{"formula": "HF adsorbed at 0.5 nm⁻² on fluorinated bixbyite Y2O3(111) bearing 3.1 bridge-bonded F per nm²", "case": "1.94 nm² surface cell", "xc": "r²SCAN+rVV10", "remark": "from a provisional projection", "pre-modification mean ICOHP of the back bonds to Y that survive, at surface O that becomes bonded to 1 added H [eV]": -4.39, "average O-Y back-bond ICOHP after surface modification (unbroken bonds, surface O with 1 added H) [eV]": -2.54}